Computed values

| compound | symmetry | system | functional | remark | result |
|---|---|---|---|---|---|
| cubic Pt (platinum) | Fm$\bar{3}$m, no. 225 | suspended (111)-oriented film, 1.13 nm in thickness,, 5 atomic layers, with 7.5 O atoms/nm² adsorbed in an ordered layer on the top face | PBEsol + non-self-consistent spin-orbit coupling | - | N(E$_{F}$) per atom of the conductor 1.53 states/(eV atom) |
| gaseous LaCl2Br | - | name: bromodichlorolanthanum | G0W0@ωB97X-D3(BJ)//ωB97X-D3(BJ) | not checked against measurements | BE of occupied level 1 (levels counted from the highest, degeneracies grouped) 10.8 eV; BE of occupied level 2 (levels counted from the highest, degeneracies grouped) 11.0 eV; BE of occupied level 3 (levels counted from the highest, degeneracies grouped) 11.6 eV; BE of occupied level 4 (levels counted from the highest, degeneracies grouped) 11.9 eV; BE of occupied level 5 (levels counted from the highest, degeneracies grouped) 12.1 eV; BE of occupied level 6 (levels counted from the highest, degeneracies grouped) 12.4 eV |
| amorphous Al$_{2}$O$_{3}$ on an amorphous InGaZn$_{4}$O$_{7}$ substrate | - | O atom (bonded to 3 Zn at 1.96 to 2.07 Å and 1 In at 2.15 Å; 2.7 Å from the defect's centre; 2.8 Å into the amorphous InGaZn4O7 from the interface) at an O vacancy (charge 0; 2.2 Å into the amorphous InGaZn4O7 from the interface) in a stack | HSE06 | one small model of the interface | net charge on O from ground-state IAO population analysis -1.27 e |
| TaC | Fm-3m | in tension along [110], other stresses relaxed | r2SCAN | past the first instability in r2SCAN | Cauchy stress at 25% tensile strain 58.1 GPa; Cauchy stress at 27.5% tensile strain 59.6 GPa; Cauchy stress at 30% tensile strain 61.3 GPa; Cauchy stress at 32.5% tensile strain 62.6 GPa; Cauchy stress at 35% tensile strain 63.2 GPa; Cauchy stress at 37.5% tensile strain 63.4 GPa |
| AlI$_{3}$* + CuCl* → AlClI$_{3}$* + Cu* on Al/Cu-terminated η2-CuAl(001) (b < c < a setting) | - | - | harmonic transition-state theory on RPBE//rev-vdW-DF2 | the barrier may be too low, as DFT didn't follow the whole path | common logarithm of the rate constant of the forward reaction in s⁻¹ per site, at 200 °C and unit coverages 8.0; common logarithm of the rate constant of the forward reaction in s⁻¹ per site, at 300 °C and unit coverages 8.9; common logarithm of the rate constant of the forward reaction in s⁻¹ per site, at 400 °C and unit coverages 9.5; log10 k$_{b}$ (s⁻¹ per site, unit coverages) at 300 °C 13.0 |
| reaction of SiF$_{3}$(SiH$_{3}$) with S(O)$_{2}$(OH)(OOH) in water to give SiF$_{3}$(OSiH$_{3}$) and H$_{2}$SO$_{4}$ | - | undissociated molecules at 1 mol/L in pure water, no explicit solvent | PBE0-D3(BJ)/SMD//B3LYP-D4 | checked against only a few measurements | Gibbs free energy change for the reaction at 25 °C -532.5 kJ/mol |
| gaseous SbCl2(NCO) | - | name: dichloro(isocyanato)antimony | G0W0@ωB97X-D3(BJ)//ωB97X-D3(BJ) | not checked against measurements | BE of occupied level 14 (levels counted from the highest, degeneracies grouped) 25.8 eV; BE of occupied level 15 (levels counted from the highest, degeneracies grouped) 29.1 eV; BE of occupied level 16 (levels counted from the highest, degeneracies grouped) 34.3 eV |
| ordered Hf$_{0.5}$Zr$_{0.5}$O$_{2}$ | Pc, no. 7 | Hf-site Ga next to Hf-site Ta, polar orthorhombic phase, Hf and Zr in alternate (001) planes, charge -1, spin 1/2, about C1 symmetry, nucleus: Zr with 7 O at 2.03 to 2.29 Å, 3.44 Å from the atom with the most spin | HSE06 | hardly checked against measurements for such a metal; the isotropic part is numerically unsure by about 3 MHz; the isotropic part lacks core polarization | zirconium-91 principal hyperfine coupling (smallest in magnitude) -7.42 MHz; ⁹¹Zr principal hyperfine coupling constant of intermediate magnitude -7.68 MHz; largest-magnitude principal value of the ⁹¹Zr hyperfine tensor -8.98 MHz |
| reaction HCl* → Cl* + H* on Ru/Si-terminated CsCl-type RuSi(110) precovered with 8.2 Cl per nm² | - | 0.97 nm² cell | harmonic transition-state theory on optB88-vdW//rev-vdW-DF2 | the same calculation in rev-vdW-DF2 missed its lab check on clean surfaces' barriers; the surface itself rearranges; the layer has a lower arrangement that the search missed; the layer rearranges into a higher form than its reference, and a lower one may exist; the search may have missed a lower arrangement of the layer | log10 of the forward rate constant in s⁻¹ at 200 °C 6.1; log10 of the forward rate constant in s⁻¹ at 300 °C 7.0; log10 of the forward rate constant in s⁻¹ at 400 °C 7.7 |
| Mo | Im-3m | ordered alloy with Ag on 1 of 16 Mo sites, neutral Mo15Ag cell of symmetry Pm-3m, in tension along [100], other stresses relaxed | r2SCAN | - | length of the most stretched Mo–Mo bond at 0% tensile strain 3.213 Å; length of the most stretched Mo–Mo bond at 1% tensile strain 3.250 Å; length of the most stretched Mo–Mo bond at 2.5% tensile strain 3.305 Å; length of the most stretched Mo–Mo bond at 5% tensile strain 3.401 Å; length of the most stretched Mo–Mo bond at 7.5% tensile strain 3.496 Å; length of the most stretched Mo–Mo bond at 10% tensile strain 3.593 Å |
| HfO$_{2}$/SiO$_{2}$/Si(001) | - | O atom (bonded to 1 Si at 1.56 Å and 1 Hf at 2.01 Å with an angle of 126°; 5.9 Å from the defect's centre; 0.1 Å into the amorphous HfO2 from the SiO2/HfO2 interface nearest the channel's upper face) at an O vacancy (charge 0; 0.9 Å into the amorphous SiO2 from the SiO2/HfO2 interface nearest the channel's upper face) in a stack | PBEsol ΔSCF on HSE06 geometries | atoms' shifts narrowly missed their lab check; one small model of the interface; includes a wider rearrangement of the stack; its carriers may lie in a trap of the stack's own; atoms move off their sites; a lower structure may be missing | change in the same atom's O 1s binding energy on introducing the defect 0.05 eV; initial-state O 1s binding energy shift relative to the same atom in the defect-free structure 0.05 eV; final-state (screening) contribution to the O 1s binding energy shift relative to the same atom in the defect-free structure 0.00 eV |
| Al(111) (clean surface) | - | ordered monolayer of the carboxylic acid C11H5F17O2 (R-COOH → RCOO* + ½ H2, R = 1H,1H,2H,2H-perfluorodecyl), 2.9 molecules per nm², 1 per cell | BEEF-vdW on rev-vdW-DF2 geometries | this kind of calculation missed its lab check; such changes were mostly too negative; a thicker slab binds a little more weakly | ΔWF upon coating 0.37 eV |
| CH$_{2}$* → CH* + H* on Si-terminated TaSi$_{2}$(10$\bar{1}$2) with 15.7 Si/nm² preadsorbed | - | 1.53 nm² cell | RPBE//rev-vdW-DF2 | not checked against measurements; the surface itself rearranges; the layer rearranges into a higher form than its reference, and a lower one may exist; an adsorbed state may be short-lived; the layer has a lower arrangement that the search missed; the layer is metastable | reaction energy at infinite separation of the adsorbed species 0.43 eV |
| the gas-phase reaction IrF → Ir + F | - | - | a collision-limit estimate on CCSD(T)//PBE0-D3(BJ) | not checked against measurements; spin-orbit coupling is treated only roughly; the program warned about an electronic state | log10 k$_{∞}$ (s⁻¹), upper bound, 200 °C -23.8; log10 k$_{∞}$ (s⁻¹), upper bound, 300 °C -16.9; log10 k$_{∞}$ (s⁻¹), upper bound, 400 °C -12.1 |
| amorphous In-Zn-O with In:Zn = 1:3 | - | O atom (bonded to 1 In and 2 Zn; to 1 In and 3 Zn without the defect; 3.06 Å from the defect) at an O vacancy with one H 3.0 Å away (charge -1; as H on metal; the missing O was bonded to 1 In and 3 Zn; the metals nearest to the vacant site are Zn at 1.4 Å, Zn at 1.5 Å, In at 2.1 Å, Zn at 2.5 Å and Zn at 3.2 Å) | HSE06 on r²SCAN geometries | such values missed their lab check; a learned potential made the glass; it may ionize in a larger cell; metals trap two of the electrons, and in HSE06 such forms are almost never as stable as charge +1 | oxygen-17 quadrupolar coupling C_Q 3.67 MHz |
| adsorbate-free Ir (111) facet | - | W atom (in Cl3W; bonded to 3 Cl, and to 4 Ir of the surface) of the adsorbed product of the step WCl4* → WCl3* + Cl* (earlier: WCl5 dissociates at its bond to Cl), coverage 0.98 per nm² | RPBE ΔSCF on r²SCAN+rVV10 geometries | its lab check passed, but had no case like this; its calibration, in a metal, may not carry over; the product may have lower forms; less sure for a transition metal in a compound | W 4f7/2 core-level binding energy (CLBE, Fermi-level reference, aligned to one measured peak) 32.27 eV |